Simulation summary

Crystal; Symmetry; Theory; Result
Co16Fe8PSn7; Fm-3m, No. 225; r2SCAN meta-GGA; volume 13.0 Å³/atom
HgBe2Se3; Cc; r2SCAN+rVV10; "mass per unit volume 6.20 g/cm^3; ΔE vs. competing phases 45 meV per atom; cohesive energy 3.43 eV/atom"
Ca2PbZrO6; R-3; DD-r2SCANH with spin-orbit coupling; offset of the lowest direct gap above the band gap computed with DD-r²SCANH 0.11 eV
N15Zr13; C2/m, No. 12; r2SCAN meta-GGA; "elastic shear modulus 115 GPa; elastic modulus 287 GPa"